crystal & symmetry & system & method & remark & result \\
\hline
Ru(0001), with a quarter layer of O in hcp hollows (2×2) & - & (dimethylamino)trimethylsilane adsorbed, 1.01 nm² cell, gas at 10 Pa & transition-state theory on optB88-vdW//r2SCAN+rVV10 & not checked against measurements & base-10 logarithm of the equilibrium fractional coverage of the intact adsorbate at 250 °C, without reactions -5.0 \\
gaseous ZnMe(nBu) & - & name: butyl(methyl)zinc & PBE0-D3(BJ)//ωB97X-D3(BJ) & - & VIE 8.66 eV \\
hydroxylated α-cristobalite SiO₂(101) (single silanols, 4.9 OH/nm²) & - & Hf atom (in Cl3HHfLaO2; bonded to O and 3 Cl, and to O of the surface) of the adsorbed product of the step La-O-H* + HfCl4 → La-O-HfCl3* + HCl (earlier: LaCp3 binds at O-H and loses Cp as CpH, then H2O replaces the grafted group's Cp with OH, releasing CpH (twice)), coverage 0.61 per nm² & r2SCAN on r2SCAN+rVV10 geometries & the product may have lower forms & net Bader charge of the hafnium atom in the ground state 2.40 e \\
non-crystalline InGaZnO₄ formed by cooling at 270 kelvin per picosecond & - & Ga atom (bonded to 4 O at 1.83 to 1.91 Å) (the higher in coupling of 2 such), defect-free, quenched sample 7 & r²SCAN & such values missed their lab check; a learned potential made the glass & ⁷¹Ga quadrupolar coupling constant C_Q 20.1 MHz; quadrupolar asymmetry 0.65 \\
alpha-Al2O3 & R-3c & interstitial Co, net spin 0 μB at charge -1 and 1 μB at charge -2 & HSE & a lower electronic state was found; the carrier changes its orbital on the way; one vibration describes it poorly; from an extrapolated curve; such barriers missed their lab check, and real ones can be far lower & ΔEb for electron capture, q = -1 (classical, from potential energy curves along the configuration coordinate) 1.01 eV; Marcus activation energy for electron capture by the defect in charge state -1 0.61 eV; Eb (Marcus), hole capture, q = -2 1.85 eV \\
amorphous oxide of In and Ga in the atomic ratio 1:1 & - & O atom (bonded to 1 In and 3 Ga; to 1 In and 2 Ga without the defect; 3.07 Å from the defect) at an O vacancy (charge +2; the missing O was bonded to 1 In and 2 Ga; nearest metals Ga at 1.8 Å, In at 2.3 Å, Ga at 2.7 Å, Ga at 2.8 Å and In at 3.2 Å) & r²SCAN & such values missed their lab check; a learned potential made the glass; includes a lasting rearrangement of the glass & C_Q(¹⁷O) -2.94 MHz; quadrupolar asymmetry 0.67 \\
4H-silicon carbide & P6₃mc & B-on-Si substitution (B_Si), on the hexagonal site of Si, net spin 1 μB at charge 0 and 0 μB at charge -1 & HISS & - & ΔQ (0/-1) 2.08 amu^½ Å; ΔR_max between charge states 0 and -1 0.41 Å \\
amorphous oxide with a metal composition of In:Ga:Zn = 4:2:3 & - & O atom (bonded to 2 In and 2 Zn; 3.63 Å from the defect) at an O vacancy (charge +2; the missing O was bonded to 2 In, 1 Ga and 1 Zn; nearest metals Zn at 2.0 Å, In at 2.3 Å, In at 2.4 Å, Ga at 2.5 Å and Ga at 2.7 Å) & r²SCAN & not checked against measurements; a learned potential made the glass; without the cell's charged background, about 0.2 eV higher per unit of positive charge; with the core hole its sign may differ & initial-state O 1s core-level binding energy shift relative to the O average in the defect-free film 0.37 eV; O 1s binding energy shift in the initial-state approximation, relative to the same atom without the defect 0.02 eV \\
bare Cu(111) & - & reaction MoO2Cl2 → MoO2Cl* + Cl* at a full inhibitor layer of butylphosphonic acid (bound by BuPO3H2 → PC4H10O3* + ½ H2; 5.4 per nm²), 1.48 nm² cell & r2SCAN+rVV10 & not checked against measurements; includes a rearrangement of the surface; the inhibitors move aside, over an unknown barrier & reaction energy to the adsorbed products, relative to the separated reactants 0.21 eV \\
MoSi2 & I4/mmm & C11b structure, under a constant hydrostatic pressure of 4 GPa, in tension along [100], other stresses relaxed, stress and strain counted from the hydrostatic state & r²SCAN & - & [010] lateral strain at a longitudinal tensile strain of 1% -0.2 %; [010] lateral strain at a longitudinal tensile strain of 2.5% -0.6 %; [010] lateral strain at a longitudinal tensile strain of 5% -1.2 %; [010] lateral strain at a longitudinal tensile strain of 7.5% -1.7 %; [010] lateral strain at a longitudinal tensile strain of 10% -2.3 %; [010] lateral strain at a longitudinal tensile strain of 12.5% -2.8 % \\
Al(CH₃)₃* → Al(CH₃)₂* + CH₃* on acac-precovered, Al-terminated θ-CuAl₂(001) (1.6 acac/nm²) & - & 1.83 nm² cell, acac: acetylacetonate & optB88-vdW//rev-vdW-DF2 & the same calculation in rev-vdW-DF2 missed its lab check on clean surfaces' barriers; it binds differently on the clean surface; the clean surface's cell may differ in width & change in transition-state energy from the clean surface, with both energies relative to the gas 0.08 eV \\
EtOH adsorbed on bare RuO2(110) & - & coverage 0.85 per nm², intact & r2SCAN+rVV10 & the slab's magnetism is unchecked; the slab's magnetism is probably much exaggerated & surface preparation energy (distortion to the adsorption geometry) 0.11 eV; adsorbate preparation energy 0.16 eV; interaction energy of the deformed adsorbate and surface -2.13 eV; nonlocal dispersion component of E_ads -0.38 eV \\